monoclinic HfO2 (space group No. 14), La_Hf–V_O pair, O site in a shell of 3 Hf, mean radius 2.08 Å, charge states -1 and -2 with net moments of 0 μB and 1 μB respectively by r2SCAN (remark: one charge would lose its carrier to a band; such barriers missed their lab check, and real ones can be far lower) => classical electron-capture energy barrier from the crossing of the configuration-coordinate curves, initial charge -1 0.20 eV